Simulation summary

Task: estimate the vdW-DF-cx result for AgNiRhCl6 [P-31m].
Answer: net spin moment 0.22 μ_B/atom